Mg₃TeSe₂ in Immm; PBEsol; reciprocal of the direction-averaged inverse hole effective mass: 0.453 m₀